compound	case	theory	remark	result
non-crystalline In–Ga–Zn oxide with [In]:[Ga]:[Zn] = 10:1:1	O atom (bonded to 4 In; 3.34 Å from the defect) at an O vacancy holding two H (charge 0; as two H on metals; the missing O was bonded to 4 In; nearest metals In at 2.1 Å, In at 2.2 Å, In at 2.3 Å, In at 2.3 Å and In at 3.4 Å)	LAK on r2SCAN geometries	such values missed their lab check; a learned potential made the glass	C_Q(¹⁷O) -2.26 MHz
amorphous In-Ga-Zn oxide (In:Ga:Zn = 4:2:3)	O atom (bonded to 2 In and 2 Zn; to 3 In and 1 Zn without the defect; 2.19 Å from the defect) at an O vacancy (charge +2; the missing O was bonded to 1 In, 1 Ga and 1 Zn; nearest metals Zn at 2.2 Å, In at 2.2 Å, Ga at 2.3 Å, Zn at 3.3 Å and In at 3.4 Å)	HSE06 on r2SCAN geometries	such values missed their lab check; a learned potential made the glass	C_Q(¹⁷O) -3.56 MHz
low-density amorphous InGaZnO<sub>4</sub> (4.75 g/cm³)	O atom (bonded to 1 In and 2 Zn; 2.90 Å from the defect) at an O vacancy holding two H (charge 0; as two H on metals; the missing O was bonded to 1 In, 1 Ga and 1 Zn; nearest metals Ga at 2.0 Å, Zn at 2.2 Å, In at 2.2 Å, Ga at 3.0 Å and Zn at 3.7 Å)	HSE06 on r2SCAN geometries	such values missed their lab check; a learned potential made the glass	C_Q(¹⁷O) 5.52 MHz
amorphous In-Ga-O with In:Ga = 2:1	O atom (bonded to 2 In and 1 Ga; 3.05 Å from the defect) at an O vacancy (charge 0; the missing O was bonded to 2 In and 1 Ga; nearest metals In at 1.7 Å, In at 1.7 Å, Ga at 2.6 Å, Ga at 3.1 Å and Ga at 3.3 Å)	r2SCAN	such values missed their lab check; a learned potential made the glass; it may ionize in a larger cell	C_Q(¹⁷O) 5.93 MHz; electric field gradient asymmetry parameter 0.25
non-crystalline In–Ga–Zn oxide with [In]:[Ga]:[Zn] = 2:1:2	O atom (bonded to 2 In, 1 Ga and 1 Zn at 1.91 to 2.30 Å), defect-free, quenched sample 3	r2SCAN	such values missed their lab check; a learned potential made the glass	C_Q(¹⁷O) -1.92 MHz; electric field gradient asymmetry parameter 0.82
amorphous Ga-Zn-O with Ga:Zn = 1:1	O atom (bonded to 2 Ga and 1 Zn; 3.27 Å from the defect) at an O vacancy holding one H (charge +1; as H on metal; the missing O was bonded to 1 Ga and 3 Zn; nearest metals Zn at 1.7 Å, Zn at 1.8 Å, Zn at 2.6 Å, Ga at 3.2 Å and Ga at 3.2 Å)	LAK on r2SCAN geometries	such values missed their lab check; a learned potential made the glass; includes a lasting rearrangement of the glass	C_Q(¹⁷O) 5.30 MHz
non-crystalline In–Ga–Zn oxide with [In]:[Ga]:[Zn] = 2:1:3	O atom (bonded to 2 In and 2 Zn; 3.01 Å from the defect) at an O vacancy holding one H (charge -1; as H on metal; the missing O was bonded to 2 In and 2 Zn; nearest metals Zn at 1.9 Å, In at 1.9 Å, Zn at 2.3 Å, In at 2.6 Å and Zn at 3.7 Å)	HSE06 on r2SCAN geometries	such values missed their lab check; a learned potential made the glass; it may ionize in a larger cell; metals trap two of the electrons, and in HSE06 such forms are almost never as stable as charge +1; the sign means little, as η is near 1	C_Q(¹⁷O) -2.48 MHz
non-crystalline In–Ga–Zn oxide with [In]:[Ga]:[Zn] = 1:1:4	O atom (neighbours Zn at 1.97 Å (which has 3 O), Zn at 1.99 Å (4 O), In at 2.12 Å (6 O), Zn at 2.15 Å (4 O); H at 2.24 Å; 2.04 Å from the defect) at an O vacancy holding one H (charge -1; as H on metal; the missing O was bonded to 4 Zn; nearest metals Zn at 1.5 Å, Zn at 1.7 Å, In at 2.1 Å, Zn at 2.7 Å and Zn at 3.3 Å)	HSE06 on r2SCAN geometries	such values missed their lab check; a learned potential made the glass; it may ionize in a larger cell; metals trap two of the electrons, and in HSE06 such forms are almost never as stable as charge +1	C_Q(¹⁷O) 2.04 MHz; electric field gradient asymmetry parameter 0.71